Task: estimate the DFT-HSE06 result for a neutral Sr vacancy (11-fold site) in SrGe2 (Pnma) (24-atom cell).
Answer: calculated maximum gap around the Fermi energy 0.427 eV and calculated occupied-unoccupied gap 0.427 eV

Task: estimate the MN12-SX result for a v_Se⁰ center (site 1 of 3) in Ga4TeSe3 (Pmn21) (32-atom host supercell).
Answer: calculated maximum gap around the Fermi energy 0.822 eV and calculated occupied-unoccupied gap 0.822 eV